Calculated properties

Crystal, System, Theory, Remark, Result
the gas-phase ion-pair formation e⁻ + ZrCl(NH2)3 → ZrCl(NH2)2⁺ + NH2⁻ + e⁻, -, ωB97M-V//ωB97X-D3(BJ), not checked against measurements, thermochemical threshold energy at 0 K 10.02 eV
silicon (100) surface in the 2×1 reconstruction with one fluorine atom bonded to each dimer atom, "C atom (in C3H9Si; bonded to 3 H and Si; one of 3 alike) of reacted SiHMe3 (split into C3H9FSi (with F from the slab, with no bond to the surface) and H (on Si)), coverage 0.85 per nm²", HSE06 ΔSCF on r2SCAN+rVV10 geometries, "its lab check passed, but had no case like this; other products may be lower", "core-level C 1s binding energy (from the vacuum level of the adsorbate-free surface, calibrated to one measured line) 290.07 eV"
CH2CHCO_ads on ruthenium (0001), -, rev-vdW-DF2, "some starts fell apart, so it may be short-lived", net Bader charge on the adsorbate -0.80 e; work function change on adsorption (one adsorbate per 1.02 nm²) -0.34 eV; highest harmonic wavenumber of the adsorbate 3050 cm-1
α-Al2O3, "aluminum–oxygen divacancy (Vac_Al–Vac_O), in its lowest form at each charge", DD-r2SCAN, not checked against measurements, transition level above valence band (0/-1) 2.74 eV; pressure coefficient of the transition level's height above the valence band (0/-1) 2 meV/GPa; pressure coefficient of the transition level's depth below the conduction band (0/-1) 48 meV/GPa
non-crystalline InGaZnO4 formed by cooling at 270 kelvin per picosecond, "O atom (bonded to 3 In and 1 Zn at 2.02 to 2.32 Å), defect-free, quenched sample 7", HSE06 on r2SCAN geometries, such values missed their lab check; a learned potential made the glass, quadrupole coupling C_Q of ¹⁷O -3.74 MHz
gas-phase reaction AgCl(C2H4) → AgCl + C2H4, -, ωB97M(2)//PBE0-D3(BJ), not checked against measurements, bond dissociation enthalpy at 298 K 116.5 kJ/mol
the gas-phase dissociative electron attachment e⁻ + MoCl2(NCMe)2 → MoCl(NCMe)2 + Cl⁻, NCMe: acetonitrile, r2SCAN-D4//ωB97X-D3(BJ), not checked against measurements, thermochemical threshold energy at 0 K 0.98 eV
Al(C2H5)3 on Al/Ni-terminated NiAl(110) with 6.4 preadsorbed Cl atoms/nm², 0.94 nm² cell, rev-vdW-DF2, "the layer rearranges into a higher form than its reference, and a lower one may exist; it may split as it lands; the search may have missed a lower arrangement of the layer", net Bader charge on the adsorbate 0.09 e; work function change on adsorption 0.11 eV; highest harmonic wavenumber of the adsorbate 2996 cm-1